Calculated properties

Task: estimate the ωB97M-V without VV10//ωB97X-D3(BJ) result for gaseous Bi(NH2)2 (name: diamidobismuth) (remark: not checked against measurements).
Answer: orientationally averaged static electronic polarizability 10.3 Å³

Task: estimate the ωB97M-V without VV10//ωB97X-D3(BJ) result for gaseous Ta(NtBu) (name: (tert-butylimido)tantalum) (remark: not checked against measurements).
Answer: orientationally averaged static electronic polarizability 20.7 Å³

Q: What does ωB97M-V without VV10//ωB97X-D3(BJ) give for gaseous Al(EtCp)Me2 (name: (ethylcyclopentadienyl)dimethylaluminium) (remark: not checked against measurements)?
A: The orientationally averaged static electronic polarizability is 18.9 Å³.

Q: What does ωB97M-V without VV10//ωB97X-D3(BJ) give for gaseous Sb(OEt) (name: ethoxoantimony) (remark: not checked against measurements)?
A: The orientationally averaged static electronic polarizability is 11.0 Å³.

Q: What does ωB97M-V without VV10//ωB97X-D3(BJ) give for gaseous TaCl2(OMe) (name: dichloro(methoxo)tantalum) (remark: not checked against measurements; spin-contaminated)?
A: The orientationally averaged static electronic polarizability is 14.2 Å³.

Task: estimate the ωB97M-V without VV10//ωB97X-D3(BJ) result for gaseous ZnFI (name: fluoroiodozinc) (remark: not checked against measurements).
Answer: orientationally averaged static electronic polarizability 8.39 Å³

Q: What does ωB97M-V without VV10//ωB97X-D3(BJ) give for gaseous GeMe3(NC4H8) (name: trimethyl(pyrrolidino)germane) (remark: not checked against measurements)?
A: The orientationally averaged static electronic polarizability is 18.2 Å³.

Q: What does ωB97M-V without VV10//ωB97X-D3(BJ) give for gaseous SnMe3(dmae) (name: (2-dimethylaminoethoxo)trimethyltin) (remark: not checked against measurements)?
A: The orientationally averaged static electronic polarizability is 20.8 Å³.

Q: What does ωB97M-V without VV10//ωB97X-D3(BJ) give for gaseous GeMe2(OH)2 (name: dihydroxydimethylgermane) (remark: not checked against measurements)?
A: The orientationally averaged static electronic polarizability is 9.51 Å³.

Task: estimate the ωB97M-V without VV10//ωB97X-D3(BJ) result for gaseous InH2(NEtMe) (name: (ethylmethylamido)dihydridoindium) (remark: not checked against measurements).
Answer: orientationally averaged static electronic polarizability 13.1 Å³

Q: What does ωB97M-V without VV10//ωB97X-D3(BJ) give for gaseous Co(CO)(NO)(SMe2) (name: carbonyl(dimethyl sulfide)(nitrosyl)cobalt) (remark: not checked against measurements; spin-contaminated)?
A: The orientationally averaged static electronic polarizability is 16.5 Å³.

Q: What does ωB97M-V without VV10//ωB97X-D3(BJ) give for gaseous InCl2(StBu) (name: (tert-butanethiolato)dichloroindium) (remark: not checked against measurements)?
A: The orientationally averaged static electronic polarizability is 20.3 Å³.

Q: What does ωB97M-V without VV10//ωB97X-D3(BJ) give for gaseous InMe2(OH2) (name: aquadimethylindium) (remark: not checked against measurements)?
A: The orientationally averaged static electronic polarizability is 13.1 Å³.

Task: estimate the ωB97M-V without VV10//ωB97X-D3(BJ) result for gaseous HfCp(OH)3 (name: (cyclopentadienyl)trihydroxohafnium) (remark: not checked against measurements).
Answer: orientationally averaged static electronic polarizability 15.0 Å³

Task: estimate the ωB97M-V without VV10//ωB97X-D3(BJ) result for gaseous ZrO(OH)2 (name: dihydroxooxozirconium) (remark: not checked against measurements).
Answer: orientationally averaged static electronic polarizability 7.10 Å³

Task: estimate the ωB97M-V without VV10//ωB97X-D3(BJ) result for gaseous CoCl2(NH3) (name: amminedichlorocobalt) (remark: not checked against measurements).
Answer: orientationally averaged static electronic polarizability 10.1 Å³